Calculated properties

| compound | symmetry | system | functional | remark | result |
|---|---|---|---|---|---|
| At$_2$Ti | P-3m1 | - | r²SCAN+rVV10 | - | ρ$_{calc}$ 7.17 g/cm^3; formation energy per atom including spin-orbit coupling -0.498 eV/atom |
| CaCl$_8$Sn$_3$ | R-3m | - | HSE | - | calculated single-layer band gap 3.59 eV |
| corundum aluminum(III) oxide | R-3c | diffusion of the $\mathrm{Hf_{Al}}$-$\mathrm{v_{Al}}$ complex, 2- charge state | r²SCAN | - | migration barrier within the (0 0 1) plane 2.53 eV; highest transition state energy for dopant hopping 2.34 eV; upper bound for the barrier height of long-range 3-D migration 2.72 eV |
| ordered TiPtSn$_{0.5}$Si$_{0.5}$ | Pm | N atom occupying a Si lattice site (NSi), Wyckoff 1a (0.25, 0, 0.24), at the chemical potential limit that most favors the defect | r²SCAN with HSE06 band edges | further charges may be stable | ΔH$_f$ (E$_F$ = E$_{VBM}$ + E$_g$/2) 5.39 eV |
| AsMg$_2$N$_3$ | Cmc2$_1$ | missing N atom (VN), 8b site (0.15, 0.19, 0.41), in equilibrium with the compound's decomposition products | r²SCAN with HSE06 band edges | further charges may be stable | ΔH$_f$ (E$_F$ = E$_{VBM}$ + E$_g$/2) 1.32 eV |
| galena (lead monosulfide) | Fm-3m | F atom occupying a S lattice site (FS), in the growth limit that most favours this defect | r²SCAN+rVV10 with HSE06 band edges | further charges may be stable | ΔH$_f$ (E$_F$ = E$_{VBM}$ + E$_g$/2) 0.46 eV |
| HgSe$_3$Zn$_2$ | Cc | Zn self-interstitial ($\mathrm{Zn_{i}}$) | r²SCAN+rVV10 with HSE06 band edges | further charges may be stable | double donor level (2+/+) above E$_v$ 1.41 eV; double donor level (2+/+) below E$_c$ 0.03 eV; donor level (+/0) above E$_v$ 1.43 eV; donor level (+/0) below E$_c$ 0.01 eV |
| ZnGa2GeN4 | I-42m | Ni on Zn's site, in equilibrium with the phases into which the crystal would decompose | r²SCAN with HSE06 band edges | further charges may be stable | ΔH$_f$ (E$_F$ = E$_{VBM}$ + E$_g$/2) 2.66 eV |
| rhombohedral lanthanum oxide fluoride | - | Mg atom occupying a La lattice site (MgLa) | r²SCAN with HSE06 band edges | further charges may be stable | unpaired-electron count n$_{unp}$ at a net charge of 0 1; unpaired-electron count n$_{unp}$ at a net charge of -1 0.00 |
| K$_4$Ru$_2$OCl$_{10}$ (tetrapotassium decachloro-μ-oxodiruthenate) | I4/mmm | (103) slab, outermost layer half a layer of KO, subsurface 2 Cl | r²SCAN+rVV10 | - | E$_{surf}$ 0.47 J/m2 |
| ordered Zr$_{0.5}$Ti$_{0.5}$NiCuAl(101) | P-4m2 | outermost layer ZrTi, subsurface Ni and, on the other side, outermost layer Cu, subsurface Cu and 2 Al | r²SCAN | - | mean E$_{surf}$ 2.11 J/m2; average of the principal surface stresses (mean of both faces, tension positive) 3.3 N/m |
| SSr$_3$Te$_2$ | I4/mmm | missing Te atom (VTe) | r²SCAN+rVV10 with HSE06 band edges | further charges may be stable | zero-phonon energy for electron capture at a centre of charge +2 1.58 eV; relaxation energy for electron capture in charge state +2 0.45 eV; mean phonon energy ħω for electron capture at q = +2 18 meV; lower bound on the Huang–Rhys factor S for electron capture in charge state +2 25.5; classical activation energy for non-radiative electron capture by a centre of charge +2 0.70 eV; vertical emission energy for radiative electron capture by the +2 state 1.12 eV |